Computed values

amorphous In-Ga-Zn oxide (In:Ga:Zn = 3:1:2), O atom (neighbours Zn at 1.93 Å (which has 3 O), In at 2.03 Å (5 O), In at 2.06 Å (5 O); 2.8 Å from the defect) at interstitial H (charge -1; as H on metal; nearest metals Zn at 1.6 Å, Zn at 1.7 Å, Ga at 3.1 Å, In at 3.3 Å and In at 3.3 Å); HSE06 on r2SCAN geometries (remark: such values missed their lab check; a learned potential made the glass; usually not the lowest form at this charge); quadrupole coupling C_Q of ¹⁷O: 5.00 MHz; field-gradient asymmetry η: 0.61
low-density amorphous InGaZnO4 (4.75 g/cm³), In atom (bonded to 5 O at 2.09 to 2.29 Å), defect-free, quenched sample 8; HSE06 on r2SCAN geometries (remark: such values missed their lab check, which had only other elements; a learned potential made the glass); quadrupole coupling C_Q of ¹¹⁵In: 291 MHz
the aqueous cleavage of the Si-O bond of Si-OH at a corner of the cube Si8O12, whose other corners bear H (a cluster model of SiO2) by HF, 3 further explicit waters, etchant at 1 mol/L, associative path; ωB97M-V/C-PCM//B3LYP-D4 (remark: this method missed its lab check; in ωB97M-V/SMD it lies below a neighboring minimum, so is no barrier from that side); Gibbs energy of the first transition state relative to the separated reactants (Si-F forms and H transfer, 25 °C): 40.7 kJ/mol
gas-phase dissociative electron attachment e⁻ + AlCl(NHMe) → AlCl + NHMe⁻; B2GP-PLYP-D3(BJ)//ωB97X-D3(BJ) (remark: not checked against measurements); thermochemical threshold energy at 0 K: 1.85 eV